Calculated properties

Q: What does harmonic transition-state theory on rev-vdW-DF2 give for the surface reaction SiHCl_ads → SiH_ads + Cl_ads on single-crystal Ir(111) (remark: this method missed its lab check on barriers)?
A: The log10 of the forward rate constant in s⁻¹ (200 °C) is 11.3, the log10 of the forward rate constant in s⁻¹ (300 °C) is 11.6, the log10 of the forward rate constant in s⁻¹ (400 °C) is 11.7 and the log10 of the backward rate constant in s⁻¹ (300 °C, per site at unit coverages) is 9.7.

Task: estimate the r²SCAN-D4/SMD//B3LYP-D4 result for aqueous-phase scission of the silicon–oxygen bond in Si(OSiH₃)₂(OH)-OSiH₃ (a molecular model for SiO₂) by the OH⁻ ion (3 additional explicit water molecules, 1 M etchant, associative mechanism) (remark: this method missed its lab check; the change with temperature is unreliable).
Answer: log10 of the Eyring rate per bond in s⁻¹ (80 °C, 1 mol/L of etchant) 2.3

Q: What does PBEsol + Boltzmann transport give for theta-CuAl₂ (remark: the same calculation in r2SCAN missed its lab check)?
A: The electron mean free path at 295 K, as ρλ over the phonon-limited resistivity (along a) is 16.0 nm, the electron mean free path at 295 K, as ρλ over the phonon-limited resistivity (along c) is 13.4 nm, the current-weighted electron mean free path at 295 K (along a) is 17.3 nm and the current-weighted electron mean free path at 295 K (along c) is 15.0 nm.

Q: What does r²SCAN+rVV10//rev-vdW-DF2 give for Ti(CH3NCH2)(N(CH3)2)Cl2 adsorbed on Si-terminated C54-TiSi2(111) (remark: the same calculation in rev-vdW-DF2 missed its lab check)?
A: The formation energy (against Ti(s), CH4(g), NH3(g), HCl(g) and H2(g)) is -0.68 eV.

Q: What does DFT-HSE06 give for an interstitial Re atom (Reᵢ) in Si-I (μ_tot(q = 0) = 1 μB, μ_tot(q = -1) = 2 μB) (remark: the spin is unsure)?
A: The mass-weighted displacement ΔQ between the charge states (0/-1) is 0.46 amu^½ Å and the largest displacement of an atom between the charge states (0/-1) is 0.02 Å.

Q: What does r²SCAN+rVV10 give for a freestanding ZrO₂ membrane with (011) faces and 8 cation layers, derived from the monoclinic P21/c polymorph (2 H₂O adsorbed on each surface per 38 Å² cell) (remark: not checked against measurements)?
A: The energy relative to the bulk monoclinic (P21/c) phase and free H2O at 0 K is 78.0 meV per cation.

Task: estimate the transition-state theory on rev-vdW-DF2//r²SCAN+rVV10 result for (cyclopentadienyl)tris(dimethylamido)hafnium adsorbed on a full inhibitor layer of butyltrihydroxysilane (bound by Si(nBu)(OH)3 + OH* → SiC4H11O3* + H2O; 4.2 per nm²) on amorphous HfO₂ with 6.7×10¹⁴ OH/cm² (lateral cell area: 1.19 nm²) (remark: not checked against measurements; one patch of a glass that a learned potential made; the reference layer relaxed to a lower form; with estimated vibrations).
Answer: log10 of the rate constant of molecular desorption in s⁻¹ (150 °C) 12.6

Task: estimate the B2GP-PLYP-D3(BJ)//ωB97X-D3(BJ) result for gaseous BCl2(OtBu) (name: (tert-butoxy)dichloroborane) (remark: not checked against measurements).
Answer: vertical ionization energy 10.81 eV and adiabatic ionization energy 10.11 eV

Q: What does r²SCAN-D4//ωB97X-D3(BJ) give for the gas-phase dissociative ionization e⁻ + Mo(acac)2 → Mo(acac)⁺ + acac + 2 e⁻ (acac: acetylacetonato) (remark: not checked against measurements)?
A: The thermochemical threshold energy at 0 K is 10.78 eV.

Task: estimate the ωB97M-V/SMD//B3LYP-D4 with no outer waters result for the aqueous conversion of [SiF3(OH)(H2O)] (trigonal bipyramidal, singlet) to [SiF3(OH)(H2O)2] (octahedral, singlet) (balanced by liquid water) (remark: not checked against measurements).
Answer: standard Gibbs energy change at 25 °C 21.0 kJ/mol

Task: estimate the RPBE on r²SCAN+rVV10 geometries result for one titanium atom on an unsupported 1T-phase PtSe₂ monolayer with one selenium vacancy on the upper side (remark: not checked against measurements).
Answer: barrier to pass through the sheet from where it lands (from above) 2.66 eV and barrier to pass through the sheet from where it lands (from below) 0.26 eV

Task: estimate the DFT-r2SCAN result for an O atom (bonded to 2 In and 1 Zn at 1.94 to 2.17 Å) in amorphous InGaZnO4 (cooled at 270 K/ps) (defect-free, quenched sample 8) (remark: such values missed their lab check; a learned potential made the glass).
Answer: quadrupole coupling C_Q of ¹⁷O 4.20 MHz and field-gradient asymmetry η 0.29

Q: What does PBEsol ΔSCF on r²SCAN+rVV10 geometries give for an F atom (bonded to Mo, and to Ti of the surface; accepting an H bond from O; one of 3 alike) of intact adsorbed MoF6 on TiN(111) covered by 2/3 ML O + 1/3 ML OH, both on the N sites that continue the bulk lattice (adsorbed at a surface density of 1.08 × 10¹⁴ per cm²) (remark: its lab check passed, but had no case like this; an idealized termination; may be in another magnetic state; a bond of the surface opens)?
A: The core-level F 1s binding energy (from the Fermi level, calibrated to one measured line) is 684.77 eV.

Task: estimate the HISS + transition-state theory with a kT/h prefactor result for an N dangling bond (backed by two Si) near the interface of Si3N4 on the polar faces of GaN (4.8 Å into the amorphous Si3N4 from interface 2, the N face, (000-1), of GaN against Si3N4, total charge 0, reaction: N• + H2 → N-H + H) (remark: one path at one site in one model; not checked against measurements).
Answer: log10 of the zero-point-corrected reverse rate per second (at 125 °C) 4.8 and log10 of the zero-point-corrected reverse rate per second (at 400 °C) 8.4

Task: estimate the scalar-relativistic CCSD(T) result for an isolated pair of neutral W and Hg atoms (lowest electronic state found, head-on collision, by centre-of-mass energy) (remark: not checked against measurements; lacks spin-orbit coupling, which matters here).
Answer: distance of closest approach (at 1 eV) 2.290 Å, distance of closest approach (at 3 eV) 2.107 Å, distance of closest approach (at 30 eV) 1.567 Å and distance of closest approach (at 100 eV) 1.268 Å

Q: What does r²SCAN+rVV10 give for the band of the Ge-O stretch of OH bonded to Ge (2 modes per cell) at the reacting site before the step O-H* + Hf(NEtMe)4 → O-Hf(NEtMe)3* + HNEtMe on OH/H-terminated Ge(100)-(2×1) (one of each per dimer, all OH on the same side of the dimer row) (lateral cell size 1.3 nm²)?
A: The mean length of the stretching bonds is 1.805 Å and the Cartesian force constant between the bond's two atoms (along the bond) is 18.8 eV/Å².